DFT results

Compound; Space group; System; Functional; Remark; Result
Cd2HfZrO6; P4/mmm, tetragonal; pressure: 10 GPa; GGA-PBE; -; mean atomic volume 13.2 Å^3/atom
TiMoN2; P-6m2; -; GGA-PBE; -; mean atomic volume 9.9 Å^3/atom
MgLaYO4; I4mm, tetragonal; in the MgLaScO4 lattice; GGA-PBEsol; -; computed VBM–CBM gap 2.75 eV
MgZn5Se3Te3; P3m1, trigonal; strained +3.38% in shear between [11-20] and [0001]; PBE+U; doubtful: the differences between the cells may be largely numerical noise or rounding; hole effective mass mh* harmonically averaged over directions 0.276 mₑ